We ran DFT (r2SCAN) on hexagonal Pu2O3 (remark: doubtful) and found that its average DOS within approximately ±0.2 eV of the Fermi level is 0.879 states/eV per atom and its spin polarisation of the electronic states near the Fermi level is 100 %.
When the (010) surface of Sr2Ni2As2N [C2/m] (5.9 Å film) is calculated with DFT (PBEsol), the average DOS within approximately ±0.2 eV of the Fermi level is 0.672 states/eV per atom.
We ran hybrid DFT (HSE06) on a (110) slab of tetragonal MgTi2Nb [No. 123] (4.7 Å film) and found that its average DOS within approximately ±0.2 eV of the Fermi level is 0.951 states/eV per atom.
We ran HSEsol on orthorhombic Ba2AuSe [No. 59] and found that its average DOS within approximately ±0.2 eV of the Fermi level is 0.422 states/eV per atom.
We ran hybrid DFT (HSE06) on a (11-20) slab of rhombohedral Sc4Pt2CuZn [No. 166] (11.5 Å film) and found that its average DOS within approximately ±0.2 eV of the Fermi level is 0.543 states/eV per atom.
We ran DFT (r2SCAN) on a (100) slab of monoclinic Au8Ag3 [No. 12] (13.2 Å film) and found that its average DOS within approximately ±0.2 eV of the Fermi level is 0.252 states/eV per atom.
When a (100) slab of monoclinic FeNi4Al [No. 12] (3.8 Å film) is calculated with PBEsol+SOC, the average DOS within approximately ±0.2 eV of the Fermi level is 0.988 states/eV per atom, the highest spin moment of any atom is 2.658 μB and the magnitude of the largest atomic orbital magnetic moment is 0.057 μB.
We ran DFT (PBEsol) on trigonal Au7Ag2 [No. 162] and found that its average DOS within approximately ±0.2 eV of the Fermi level is 0.257 states/eV per atom.
We ran rev-vdW-DF2 on a two-dimensional structure of monoclinic Nb2IrS6 [No. 12] (2 layers) and found that its average DOS within approximately ±0.2 eV of the Fermi level is 0.162 states/eV per atom.
When a (100) slab of orthorhombic TiV5 [No. 65] (8.6 Å film) is calculated with HSE03, the average DOS within approximately ±0.2 eV of the Fermi level is 1.095 states/eV per atom.
We ran hybrid DFT (HSE06) on a (100) slab of tetragonal Ir2Pt [No. 139] (8.2 Å film) and found that its average DOS within approximately ±0.2 eV of the Fermi level is 0.855 states/eV per atom.
We ran DFT-LDA on a (001) slab of tetragonal FeCo4Ni4 [No. 139] (3.5 Å film) (remark: doubtful) and found that its average DOS within approximately ±0.2 eV of the Fermi level is 1.687 states/eV per atom and its spin polarisation of the electronic states near the Fermi level is -72.38 %.
When the (100) surface of Ta4Nb5 [I4/mmm] (9.8 Å film) is calculated with DFT (PBEsol), the average DOS within approximately ±0.2 eV of the Fermi level is 0.846 states/eV per atom.
We ran vdW-DF2 on a two-dimensional structure of orthorhombic AlGeTe3 [No. 36] (1 layer) and found that its average DOS within approximately ±0.2 eV of the Fermi level is 0.446 states/eV per atom.
We ran DFT (PBEsol) on a (11-20) slab of trigonal AuAgCuIn [No. 156] (4.5 Å film) (remark: doubtful) and found that its average DOS within approximately ±0.2 eV of the Fermi level is 0.430 states/eV per atom.
We ran PBEsol+U+SOC on NdAgSn [P63mc] and found that its average DOS within approximately ±0.2 eV of the Fermi level is 0.185 states/eV per atom, its highest spin moment of any atom is 2.828 μB and its magnitude of the largest atomic orbital magnetic moment is 3.388 μB.
We ran hybrid DFT (HSE06) on a (111) slab of L12 ZrAl3 (7.1 Å film) and found that its average DOS within approximately ±0.2 eV of the Fermi level is 0.354 states/eV per atom.
When a (11-20) slab of hexagonal HfNbCS [No. 187] (5.0 Å film) is calculated with DFT (PBEsol), the average DOS within approximately ±0.2 eV of the Fermi level is 0.490 states/eV per atom.
When a (010) slab of C54 TiGe2 [No. 70] (4.3 Å film) is calculated with DFT (r2SCAN), the average DOS within approximately ±0.2 eV of the Fermi level is 0.614 states/eV per atom.
When UAg2Tl2Se4 [C2/m] is calculated with DFT (r2SCAN), the average DOS within approximately ±0.2 eV of the Fermi level is 0.203 states/eV per atom, the spin polarisation of the electronic states near the Fermi level is 99.97 % and the highest spin moment of any atom is 2.160 μB.
When the (100) surface of In4SnTe5 [I4/mmm] (8.8 Å film) is calculated with WC, the average DOS within approximately ±0.2 eV of the Fermi level is 0.472 states/eV per atom.
We ran DFT-LDA on tetragonal MgY2Sc [No. 123] and found that its average DOS within approximately ±0.2 eV of the Fermi level is 1.674 states/eV per atom and its average v_F is 1.681 10⁵ m/s.
When a (10-10)-oriented film of V6Au (about 10 Å thick ({541} on the underlying cubic axes)) is calculated with DFT (r2SCAN), the average DOS within approximately ±0.2 eV of the Fermi level is 1.097 states/eV per atom.
When a (10-10) slab of hexagonal Zr2VCo3 [No. 194] (13.0 Å film) is calculated with hybrid DFT (HSE06), the average DOS within approximately ±0.2 eV of the Fermi level is 0.600 states/eV per atom.